Computed values

Crystal	Symmetry	System	Method	Remark	E$_{surf}$ [J/m2]
(02$\bar{2}$1)-oriented LiTaTeO$_6$ surface	No. 146	-	DFT-PBEsol	may be polar	1.27
(0 1 1)-oriented YPSe$_4$ surface	No. 2	-	r2SCAN+rVV10	-	0.24
LaRuSn2	Cmcm	(021) surface	DFT (r2SCAN)	-	0.91
(1 0 0)-oriented SrZnSnSe$_4$ surface	No. 40	-	r2SCAN+rVV10	-	0.53
Ca4SiN4	P21/c	(100) surface	DFT (r2SCAN)	-	1.24
P4O8	C2/c	(11-2) surface	r2SCAN+rVV10	-	0.17
Ba2CdP2	Cmc21	(021) surface	DFT (r2SCAN)	may be polar	0.65
Pd2Si	I4/mmm	(100) surface	DFT (r2SCAN)	-	1.29
(0 2 1)-oriented Y$_2$Pt$_3$In$_5$ surface	No. 36	-	DFT (r2SCAN)	-	1.07
(01$\bar{1}$2)-oriented Mo$_6$Co$_7$ μ phase surface	-	-	DFT (r2SCAN)	-	2.79
(1 0 0)-oriented SrMgCu$_4$ surface	No. 216	-	DFT (r2SCAN)	-	0.84
(1 1 1)-oriented Sr$_2$InRuO$_6$ surface	No. 14	-	DFT (r2SCAN)	-	1.29
(1 1 $\bar{2}$)-oriented AgCd$_2$GaSe$_4$ surface	No. 8	-	r2SCAN+rVV10	-	0.45
La3AuN	Pnma	(101) surface	DFT (r2SCAN)	-	0.88
(1 1 $\bar{2}$)-oriented ScIn(PO$_4$)$_2$ surface	No. 12	-	DFT (r2SCAN)	-	0.74
PdGeSb	P21/c	(10-1) surface	RPBE	-	0.53